{"compound": "CoPtNi₂Cu₂", "space_group": "No. 156", "system": "m/n superlattice, m = 2, n = 2", "method": "DFT-PBEsol", "density of states N(E) averaged over approximately EF ± 0.4 eV [states/eV per atom]": 1.076, "spin polarization near EF [%]": -54.25, "maximum spin magnetic moment on a single atom [Bohr magnetons]": 1.666}
{"compound": "ordered FeSe₀.₅Te₀.₅", "space_group": "No. 187", "method": "DFT (r2SCAN)", "density of states N(E) averaged over approximately EF ± 0.4 eV [states/eV per atom]": 0.952, "spin polarization near EF [%]": -47.82, "maximum spin magnetic moment on a single atom [Bohr magnetons]": 2.675}
{"compound": "Au₂CuPdIn₃Sn", "space_group": "No. 6", "system": "m/n superlattice, m = 2, n = 2", "method": "r2SCAN+SOC", "density of states N(E) averaged over approximately EF ± 0.4 eV [states/eV per atom]": 0.339}
{"compound": "HfNbSi2C4", "space_group": "P3m1", "system": "1 + 1 superlattice", "method": "PW91", "density of states N(E) averaged over approximately EF ± 0.4 eV [states/eV per atom]": 0.298}